We ran r2SCAN+rVV10 on fluorinated α-Al2O3(0001) with 15.3 μ-F per nm², after adsorbing 4.4 HF/nm² (1.37 nm² supercell) (remark: a rebuilt layer, which a real surface needn't reach) and found that its mean Bader charge (added H bonded to 1 O) is 0.68 e and its mean H-O bond length (added H bonded to 1 O) is 1.021 Å.